Simulation summary

With r2SCAN+U, we obtain for LaMo3(BO3)4 in R32 an average on-site harmonic force constant for lanthanum of 169 N/m, an average on-site harmonic force constant for molybdenum of 374 N/m, an average on-site harmonic force constant for boron of 615 N/m and an average on-site harmonic force constant for oxygen of 336 N/m.

With r2SCAN, we obtain for CaRuO4 in #2 an average on-site harmonic force constant for calcium of 104 N/m, an average on-site harmonic force constant for ruthenium of 711 N/m and an average on-site harmonic force constant for oxygen of 221 N/m.

With r2SCAN+U, we obtain for VO2 in #15 an average on-site harmonic force constant for vanadium of 505 N/m and an average on-site harmonic force constant for oxygen of 239 N/m.

Calculations on BaCa4Cu2N4 in #130 with r2SCAN yield an average on-site harmonic force constant for barium of 67 N/m, an average on-site harmonic force constant for calcium of 119 N/m, an average on-site harmonic force constant for copper of 178 N/m and an average on-site harmonic force constant for nitrogen of 152 N/m.

Calculations on KLi4Pd3F12 in Im-3 with r2SCAN yield an average on-site harmonic force constant for potassium of 60 N/m, an average on-site harmonic force constant for lithium of 44 N/m, an average on-site harmonic force constant for palladium of 399 N/m and an average on-site harmonic force constant for fluorine of 116 N/m.

Calculations on Ca2PtN2 in #139 with r2SCAN yield an average on-site harmonic force constant for calcium of 107 N/m, an average on-site harmonic force constant for platinum of 274 N/m and an average on-site harmonic force constant for nitrogen of 187 N/m.

With r2SCAN, we obtain for MnSc2ZrS6 in #146 an average on-site harmonic force constant for manganese of 65 N/m, an average on-site harmonic force constant for scandium of 125 N/m, an average on-site harmonic force constant for zirconium of 163 N/m and an average on-site harmonic force constant for sulfur of 113 N/m.

With r2SCAN, we obtain for Fe5B3 in #140 an average on-site harmonic force constant for iron of 222 N/m and an average on-site harmonic force constant for boron of 182 N/m.

With r2SCAN, we obtain for Na5PaS5 in #12 an average on-site harmonic force constant for sodium of 38 N/m, an average on-site harmonic force constant for protactinium of 252 N/m and an average on-site harmonic force constant for sulfur of 91 N/m.

With r2SCAN, we obtain for Sc4TiN5 in #139 an average on-site harmonic force constant for scandium of 253 N/m, an average on-site harmonic force constant for titanium of 171 N/m and an average on-site harmonic force constant for nitrogen of 206 N/m.

With r2SCAN, we obtain for FeAl in #123 an average on-site harmonic force constant for iron of 147 N/m and an average on-site harmonic force constant for aluminum of 147 N/m.

Calculations on HgCd3Se4 in #215 with r2SCAN+rVV10 yield an average on-site harmonic force constant for mercury of 68 N/m, an average on-site harmonic force constant for cadmium of 88 N/m and an average on-site harmonic force constant for selenium of 116 N/m.

Calculations on CuF3 in #167 with r2SCAN yield an average on-site harmonic force constant for copper of 378 N/m and an average on-site harmonic force constant for fluorine of 141 N/m.

Calculations on double perovskite Sr2CoTeO6 with r2SCAN+U yield an average on-site harmonic force constant for strontium of 110 N/m, an average on-site harmonic force constant for cobalt of 157 N/m, an average on-site harmonic force constant for tellurium of 753 N/m and an average on-site harmonic force constant for oxygen of 192 N/m.

Calculations on LaSiF7 in #14 with r2SCAN yield an average on-site harmonic force constant for lanthanum of 222 N/m, an average on-site harmonic force constant for silicon of 622 N/m and an average on-site harmonic force constant for fluorine of 165 N/m.

With r2SCAN+rVV10, we obtain for FeVSe2 in #115 an average on-site harmonic force constant for iron of 136 N/m, an average on-site harmonic force constant for vanadium of 192 N/m and an average on-site harmonic force constant for selenium of 136 N/m.

With r2SCAN+rVV10, we obtain for CaLaAuTe3 in Cmcm an average on-site harmonic force constant for calcium of 39 N/m, an average on-site harmonic force constant for lanthanum of 97 N/m, an average on-site harmonic force constant for gold of 47 N/m and an average on-site harmonic force constant for tellurium of 81 N/m.

Calculations on AgAlSeS in #24 with r2SCAN yield an average on-site harmonic force constant for silver of 44 N/m, an average on-site harmonic force constant for aluminum of 185 N/m, an average on-site harmonic force constant for selenium of 142 N/m and an average on-site harmonic force constant for sulfur of 149 N/m.

With r2SCAN, we obtain for CaIn2 in P63/mmc an average on-site harmonic force constant for calcium of 57 N/m and an average on-site harmonic force constant for indium of 86 N/m.

With r2SCAN+rVV10, we obtain for C8H18ClLiN2O4 in #43 an average on-site harmonic force constant for lithium of 87 N/m, an average on-site harmonic force constant for carbon of 858 N/m, an average on-site harmonic force constant for oxygen of 428 N/m, an average on-site harmonic force constant for nitrogen of 854 N/m, an average on-site harmonic force constant for hydrogen of 230 N/m and an average on-site harmonic force constant for chlorine of 23 N/m.

With r2SCAN+rVV10, we obtain for CsYHgSe3 in #63 an average on-site harmonic force constant for cesium of 27 N/m, an average on-site harmonic force constant for yttrium of 99 N/m, an average on-site harmonic force constant for mercury of 87 N/m and an average on-site harmonic force constant for selenium of 91 N/m.

Calculations on orthorhombic perovskite LaGaO3 with r2SCAN yield an average on-site harmonic force constant for lanthanum of 186 N/m, an average on-site harmonic force constant for gallium of 275 N/m and an average on-site harmonic force constant for oxygen of 172 N/m.

With r2SCAN, we obtain for SrZn(SeO4)2 in R-3 an average on-site harmonic force constant for strontium of 49 N/m, an average on-site harmonic force constant for zinc of 125 N/m, an average on-site harmonic force constant for selenium of 946 N/m and an average on-site harmonic force constant for oxygen of 262 N/m.

With r2SCAN, we obtain for SrMnSn in #129 an average on-site harmonic force constant for strontium of 60 N/m, an average on-site harmonic force constant for manganese of 72 N/m and an average on-site harmonic force constant for tin of 92 N/m.